Computed values

At the r²SCAN+rVV10 level, a free-standing (110) film of 6 cation layers cut from tetragonal (P42/nmc) Hf0.5Zr0.5O2 (indexed on a 3.6 × 3.6 × 5.2 Å cell, Hf and Zr in alternate planes, at +3% biaxial strain, bare, held to its symmetry) (remark: not checked against measurements; keeps its phase only while its symmetry is held) shows an ECN of cation layer 1 from each surface, averaged over the two sides of 5.0, an ECN of cation layer 2 from each surface, averaged over the two sides of 5.8 and an ECN of cation layer 3 from each surface, averaged over the two sides of 5.9.

At the r²SCAN+rVV10 level, a free-standing (-101) film of 8 cation layers cut from monoclinic (P21/c) ZrO2 (with 3 × (O added as a peroxide) on each face per 35 Å² cell) (remark: not checked against measurements) shows an ECN of cation layer 1 from each surface, averaged over the two sides of 7.2, an ECN of cation layer 2 from each surface, averaged over the two sides of 7.1, an ECN of cation layer 3 from each surface, averaged over the two sides of 6.7 and an ECN of cation layer 4 from each surface, averaged over the two sides of 6.7.

At the r²SCAN+rVV10 level, an antipolar o-HfO$_{2}$ (100) film (Pbca, freestanding, 6 cation layers thick) (orientation given for a 10.0 × 5.2 × 5.0 Å bulk cell, 2×1 slab cell, adsorbate-free) (remark: not checked against measurements) shows an ECN of cation layer 1 from each surface, averaged over the two sides of 5.1, an ECN of cation layer 2 from each surface, averaged over the two sides of 6.5 and an ECN of cation layer 3 from each surface, averaged over the two sides of 6.8.

According to r²SCAN+rVV10, a free-standing (10-10) film of 6 cation layers cut from wurtzite (P63mc) GaN (in-plane lattice relaxed, with areas as cut, bare) (remark: not checked against measurements) has an ECN of cation layer 1 from each surface, averaged over the two sides of 3.4, an ECN of cation layer 2 from each surface, averaged over the two sides of 4.0 and an ECN of cation layer 3 from each surface, averaged over the two sides of 4.0.